First-principles data

Ga2 Mg1 Pt2 Zn2 (space group R$\bar{3}$m, #166), Pd dopant on a Pt site, 1 in 8 | optB88-vdW (remark: doubtful: it includes the strain energy of another functional's geometry) | ΔE$_{sub}$: 0.40 eV
C8 La1(10$\bar{1}$0) surface (space group P6/mmm, #191), 8.6 Å film | r2SCAN+SOC | surface formation energy: 2.22 J m⁻²
Al2 Hf1 Ir1(010) surface (space group Cmcm, #63), 9.6 Å film | r2SCAN+SOC | vacuum work function: 3.56 eV
Ba2 Cu1 O4 Zn1 (space group P4/mmm, #123), neutral O vacancy defect (5-fold site), 32-atom cell, from the pure elements | r2SCAN+D3(BJ) | defect formation energy: 3.70 eV
Mg2B (space group C2/m), S substituting for B, 1 in 18 | HISS | electronic DOS in a window of about ±0.4 eV centered on the Fermi energy: 0.248 states/eV per atom
B1 Ca1 N1 Pd1(100) surface (space group P4/nmm, #129), 5.6 Å film | PBEsol | surface formation energy: 1.45 J m⁻²
Ag4 Au3 In2 (space group C2/m, #12) | PET-OMat-S (machine-learned potential) (remark: without LO-TO splitting) | ω$_{max}$(Γ): 130 cm⁻¹
Mn1 Se4 Ta2 (space group P$\bar{1}$, #2), Mo dopant on a Mn site, 1 in 4 | PBEsol | electronic DOS in a window of about ±0.4 eV centered on the Fermi energy: 0.445 states/eV per atom | spin polarisation near the Fermi level: 0.13 % | net spin magnetisation per cell: 3.54 μ_B | largest local magnetic moment (spin contribution): 3.841 μ_B
Mg1 Pd1 Pt1 Zr1 (space group F$\bar{4}$3m, #216), neutral Pt on the Zr site, 32-atom cell, from the pure elements | SevenNet-l3i5 (machine-learned potential) | defect formation energy: 0.70 eV
Br1 F3 K2 Pd1(010) surface (space group Amm2, #38), 19.8 Å film | GAM | calculated E$_{g}$: 0.85 eV
YAuSi (space group P63/mmc), Sn substituting for Si, 1 in 8 | PBEsol | electronic DOS in a window of about ±0.4 eV centered on the Fermi energy: 0.464 states/eV per atom
TlAsF6 (space group R-3), (11-20) surface, 7.6 Å film | HSE06 | electron affinity: 3.23 eV
CdZn2S2Se (space group R3m), (11-20) surface, 5.9 Å film | LDA | electron affinity: 4.20 eV
Ba2 Mn1 O6 Po1 (space group Fm$\bar{3}$m, #225) | PBEsol (remark: not the ground state) | total magnetic moment per atom: 0.30 μB per atom
Y3Zn2Ga4 (space group C2/m), Hf substituting for Y (site 2 of 2), 1 in 9 | r²SCAN | unit-cell edge length a: 10.48 Å | lattice constant b: 4.313 Å | lattice parameter c: 8.303 Å | average distance from the dopant site to its 12 nearest neighbors: 2.987 Å | change in average atomic volume: -2.494 %
BaRuO4F (space group C2/m), N substituting for O (site 3 of 3), 1 in 16 | vdW-DF | calculated largest spacing between adjacent energy levels near the Fermi level: 1.613 eV | calculated energy gap between occupied and unoccupied states: 0.000 eV